## bare Cu(111), surface Cu atom (bonded to 9 Cu, and to B of the adsorbate; level with the adsorbate-free surface's top heavy atom; one of 3 alike) beside reacted BI3 (split into BI (on Cu) and 2 × I (on Cu)), coverage 1.14 per nm²
RPBE ΔSCF on r2SCAN+rVV10 geometries results
remark: its lab check passed, but had no case like this; other products may be lower
BE(Cu 2p3/2) relative to the Fermi edge with single-line experimental calibration: 933.04 eV
Cu 2p3/2 core-level shift with respect to the substrate line: 0.23 eV